Computed values

O interstitial in a stack of monoclinic HfO2(010) between two TiN(001) electrodes with 7.5 more O per nm², at a depth of 2.4 Å into the electrode from interface 1, 9.4×10¹³ cm⁻² by HSE (remark: one site in one model; the defect moves or rebonds away from this site; includes a wider rearrangement of the stack; not checked against measurements) → formation energy at the metal gate Fermi level, chemical potential from O2 molecules -0.57 eV
V_O in TiN(111)/o-Hf0.5Zr0.5O2/TiN(111) with 5.6 excess O/nm², N = 6.3×10¹³ cm⁻², 1.5 Å from the electrode's outermost plane at interface 1, site with 2 Hf and 3 Ti bonds by LAK (remark: one site in one model; the defect moves or rebonds away from this site; not checked against measurements) → formation energy at the metal gate Fermi level, chemical potential from O2 molecules 5.00 eV, scavenging energy for moving this site's O to an interstitial site inside the electrode (negative = favourable) 6.47 eV, ΔE(O at this site + existing V_N in electrode → O on the N site), negative if downhill 0.16 eV, energy to move O from this site to the nearer interface (negative if favorable) 0.47 eV
oxygen vacancy in Pt(111)/a-Al2O3/Pt(111) stack, N = 9.9×10¹³ cm⁻², 2.3 Å from the electrode's outermost plane at interface 1, site with 2 Al and 1 Pt bonds by r²SCAN (remark: one site in one model; only metastable here; not checked against measurements) → formation energy at the metal gate Fermi level, chemical potential from O2 molecules 3.67 eV, scavenging energy for moving this site's O to an interstitial site inside the electrode (negative = favourable) 4.55 eV, energy to move O from this site to the nearer interface (negative if favorable) 2.68 eV
Cl_O substitutional defect in the TaN(001)/m-HfO2(001)/TaN(001) heterostructure, N = 7.5×10¹³ cm⁻², 2.2 Å from the electrode's outermost plane at interface 1, site with 2 Hf and 1 Ta bonds by LAK (remark: one site in one model; not checked against measurements) → defect formation energy at the electrode Fermi level, referenced to Cl2 and O2 molecules 5.09 eV
interstitial N in a TiN(001)/a-SiO2/TiN(001) stack with an excess of 1.7 O per nm², 2.0 Å from the terminating plane of the electrode at interface 1, density per area 8.6×10¹³ cm⁻² by r²SCAN (remark: one site in one model; not checked against measurements) → formation energy at the metal gate Fermi level, chemical potential from N2 molecules 0.15 eV
W on Hf's site in a stack of orthorhombic Hf0.5Zr0.5O2 between W(001) electrodes, site 1.7 Å from the electrode's outer plane (interface 1), 6 O neighbours, 7.5×10¹³ /cm² by HSE (remark: one site in one model; the defect moves or rebonds away from this site; includes another atom's leaving its site; a hybrid's energy for a metal is a doubtful reference; not checked against measurements) → formation energy at the electrode's Fermi level (against bcc W and hcp Hf) 2.73 eV
Cl_O point defect in a-HfO2 sandwiched by Ru(0001) contacts, N = 10.5×10¹³ cm⁻², 1.9 Å from the electrode's outermost plane at interface 1, site with 3 Hf and 1 Ru bonds by GGA-PBEsol (remark: one site in one model; includes another atom's leaving its site; includes a wider rearrangement of the stack; not checked against measurements) → defect formation energy at the electrode Fermi level, referenced to Cl2 and O2 molecules 2.34 eV
O interstitial in an Pt(111)-electroded amorphous ZrO2 stack, at a depth of 3.7 Å into the electrode from interface 1, 9.9×10¹³ cm⁻² by GGA-PBEsol (remark: one site in one model; not checked against measurements) → formation energy at the metal gate Fermi level, chemical potential from O2 molecules 1.06 eV
F replacing O in the TiN(001)/m-ZrO2(010)/TiN(001) stack with 5.5 additional O per square nanometre, in m-ZrO2, 4.6 Å from the outermost atomic plane of the electrode at interface 1, coordinated by 3 Zr, 9.2×10¹³ cm⁻² by LAK (remark: one site in one model; not checked against measurements) → defect formation energy at the electrode Fermi level, referenced to F2 and O2 molecules -0.60 eV
Nb on Hf's site in a stack of monoclinic HfO2(001) between Ti3AlC(001) electrodes, 2.2 Å from the electrode's outer plane at interface 1, at a site bonded to 6 O, 7.5×10¹³ per cm² by LAK (remark: one site in one model; far spins add noise; not checked against measurements) → formation energy at the electrode's Fermi level (against bcc Nb and hcp Hf) 2.42 eV
O vacancy in an Ru(0001)-electrode stack of amorphous SiO2 holding 1.1 more O per nm², interface #2, 3.8 Å from the electrode's outermost atomic layer, in amorphous SiO2, CN = 2 (Si), 10.5×10¹³/cm² by HSE (remark: one site in one model; run without spin; not checked against measurements) → formation energy at the metal gate Fermi level, chemical potential from O2 molecules 5.85 eV, scavenging energy for moving this site's O to an interstitial site inside the electrode (negative = favourable) 7.01 eV, energy to move O from this site to the nearer interface (negative if favorable) 2.98 eV
interstitial H in a TiN(001)/a-Ta2O5/TiN(001) stack with an excess of 5.2 O per nm², 10.4 Å from the outer electrode plane, interface 2, amorphous Ta2O5 region, 8.6×10¹³ per cm² by LAK (remark: one site in one model; includes a wider rearrangement of the stack; only one void was searched; not checked against measurements) → formation energy at the metal gate Fermi level, chemical potential from H2 molecules 0.01 eV
Mo on Hf's site in a stack of monoclinic HfO2(010) between Mo(110) electrodes with 5.6 more O per nm², in m-HfO2, 3.2 Å from the outermost atomic plane of the electrode at interface 1, coordinated by 7 O, 9.4×10¹³ cm⁻² by HSE (remark: one site in one model; a hybrid's energy for a metal is a doubtful reference; not checked against measurements) → formation energy at the electrode's Fermi level (against bcc Mo and hcp Hf) 5.45 eV
O vacancy in TaN(001)/a-Al2O3/TaN(001), N = 8.0×10¹³ cm⁻², 2.1 Å from the electrode's outermost plane at interface 2, site with 3 Al and 1 Ta bonds by r²SCAN (remark: one site in one model; the defect moves or rebonds away from this site; not checked against measurements) → formation energy at the metal gate Fermi level, chemical potential from O2 molecules 4.47 eV, energy to move O from this site to the nearer interface (negative if favorable) -1.09 eV
an O vacancy in a stack of amorphous Al2O3 between TiN(001) electrodes, 3.8 Å from the electrode's outer plane at interface 1, in the amorphous Al2O3, at a site bonded to 3 Al, 8.6×10¹³ per cm² by HSE (remark: one site in one model; includes a wider rearrangement of the stack; not checked against measurements) → formation energy at the metal gate Fermi level, chemical potential from O2 molecules 5.74 eV, scavenging energy to move this site's O into the electrode (negative if favourable), on an inner site of the electrode's N, which is pushed towards the interface or into it 6.59 eV, ΔE(O at this site + existing V_N in electrode → O on the N site), negative if downhill 1.71 eV, energy to move O from this site to the nearer interface (negative if favorable) 0.69 eV
an O vacancy in a stack of monoclinic HfO2(010) between Pt(111) electrodes, 4.1 Å from the electrode's outer plane at interface 1, in the monoclinic HfO2, at a site bonded to 3 Hf, 9.4×10¹³ per cm² by LAK (remark: one site in one model; the defect moves or rebonds away from this site; includes another atom's leaving its site; run without spin; not checked against measurements) → formation energy at the metal gate Fermi level, chemical potential from O2 molecules 2.53 eV, scavenging energy for moving this site's O to an interstitial site inside the electrode (negative = favourable) 3.80 eV, energy to move O from this site to the nearer interface (negative if favorable) 0.25 eV
Ru vacancy in a stack of amorphous Al2O3 between Ru(0001) electrodes, outermost electrode layer at interface 1, site coordinated by 1 O + 9 Ru, 10.5×10¹³ cm⁻² by r²SCAN (remark: one site in one model; includes a wider rearrangement of the stack; not checked against measurements) → formation energy at the electrode's Fermi level (against hcp Ru) 1.46 eV
La_Hf substitutional defect in the TaC(001)/m-HfO2(001)/TaC(001) heterostructure, N = 7.5×10¹³ cm⁻², 2.6 Å from the electrode's outermost plane at interface 1, site with 1 C and 5 O bonds by HSE (remark: one site in one model; includes another atom's leaving its site; a hybrid's energy for a metal is a doubtful reference; not checked against measurements) → defect formation energy (DFE) at the electrode's EF, w.r.t. La(dhcp) and Hf(hcp) -0.16 eV
N_O point defect in a-Al2O3 sandwiched by W(110) contacts, N = 8.8×10¹³ cm⁻², 1.4 Å from the electrode's outermost plane at interface 1, site with 1 Al and 3 W bonds by HSE (remark: one site in one model; not checked against measurements) → defect formation energy at the electrode Fermi level, referenced to N2 and O2 molecules 2.01 eV
Al_Si substitution in the Mo(110)/amorphous SiO2/Mo(110) sandwich containing 1.8 extra O per nm², interface #1, 9.2 Å from the electrode's outermost atomic layer, in amorphous SiO2, CN = 4 (O), 8.9×10¹³/cm² by HSE (remark: one site in one model; includes a wider rearrangement of the stack; a lone defect's would differ; a hybrid's energy for a metal is a doubtful reference; not checked against measurements) → formation energy at the electrode's Fermi level (against fcc Al and Si) 0.40 eV
Ti_Al substitution in the Mo(110)/amorphous Al2O3/Mo(110) sandwich containing 6.2 extra O per nm², site 2.3 Å from the electrode's outer plane (interface 1), 5 O neighbours, 8.9×10¹³ /cm² by r²SCAN (remark: one site in one model; includes another atom's leaving its site; includes a wider rearrangement of the stack; not checked against measurements) → formation energy at the electrode's Fermi level (against hcp Ti and fcc Al) -0.28 eV
O in place of N in the a-SiO2 stack between TaN(001) electrodes, with an added 4.0 O/nm², 6-fold Ta-coordinated site in the electrode, 3.5 Å from interface 2, 8.0×10¹³ cm⁻² by r²SCAN (remark: one site in one model; the defect moves or rebonds away from this site; not checked against measurements) → defect formation energy at the electrode Fermi level, referenced to O2 and N2 molecules -1.21 eV
an O vacancy in a stack of monoclinic HfO2(010) between W(110) electrodes with 5.6 more O per nm², 9.0 Å from the electrode's outer plane at interface 1, in the monoclinic HfO2, at a site bonded to 3 Hf, 9.4×10¹³ per cm² by HSE (remark: one site in one model; not checked against measurements) → formation energy at the metal gate Fermi level, chemical potential from O2 molecules 6.57 eV, scavenging energy for moving this site's O to an interstitial site inside the electrode (negative = favourable) 7.13 eV, energy to move O from this site to the nearer interface (negative if favorable) 2.78 eV
O on N's site in a stack of amorphous HfO2 and amorphous SiO2 between TiN(001) electrodes with 1.7 more O per nm², in the electrode's outer plane at interface 1 (with the amorphous HfO2), at a site bonded to 5 Ti, 8.6×10¹³ per cm² by LAK (remark: one site in one model; not checked against measurements) → defect formation energy at the electrode Fermi level, referenced to O2 and N2 molecules -2.35 eV